First-principles data

ωB97M-V/SMD//B3LYP-D4 gives the first transition state in the aqueous cleavage of the Hf-N bond of HfF3-NHHf(OH)3 (a cluster model of the oxidised surface of a nitride of Hf) by HF2⁻ (3 further explicit waters, etchant at 1 mol/L, a path on which the metal first binds the new group; at this point: Hf-F forms) a bond order (Wiberg) of the Hf–N linkage to the departing fragment of 0.48, a central Hf atomic charge (IAO) of 1.89 e, an IAO-derived partial atomic charge on the N being displaced of -0.98 e and a WBI(Hf–F, forming) of 0.05.